Calculated properties

Q: What does SevenNet-l3i5 (machine-learned potential) give for PbSnSTe (space group R3m)?
A: The lowest optical phonon at the zone centre (negative if imaginary) is 17.97 cm⁻¹.

Q: What does PBE give for the (010) surface plane of Nb₂O₅ (niobium pentoxide) (space group Pmmn) (19.3 Å thick film) (remark: doubtful: it includes the strain energy of another functional's geometry)?
A: The surface energy is 0.47 J/m².

Task: estimate the PBE result for the (010) surface of IrPtSi2 (space group P21/m) (5.4 Å film).
Answer: work function 4.82 eV

Q: What does PET-OMat-S (machine-learned potential) give for the (110) surface of Ge2Sb2Te5 (space group P-1) (10.1 Å film)?
A: The surface energy is 0.12 J/m².

Task: estimate the PBEsol result for a selenium-for-sulfur substitution in MgIn₂S₄ (magnesium indium sulfide) (space group I4₁/amd) (1/16 substitution).
Answer: lattice constant a 7.627 Å, lattice constant c 10.77 Å, mean distance from the doped site to its 4 nearest neighbours 2.663 Å and change in volume per atom 0.912 %

Q: What does PBEsol give for the (100) surface plane of TiTa₂Nb₂N₅ (space group C2/m) (6.9 Å thick film)?
A: The mean distance to the nearest neighbour is 2.064 Å, the distance between the film's outermost nuclei is 6.233 Å and the shortest distance between two atoms is 1.972 Å.

Q: What does PBE give for the (110) surface plane of KI (potassium iodide) (space group Pm-3m) (12.3 Å thick film)?
A: The mean distance to the nearest neighbour is 3.696 Å, the distance between the film's outermost nuclei is 9.277 Å and the shortest distance between two atoms is 3.653 Å.

Q: What does optB88-vdW give for ZrTiSi4 (space group F222) (remark: doubtful: it includes the strain energy of another functional's geometry)?
A: The formation energy is -0.39 eV per atom.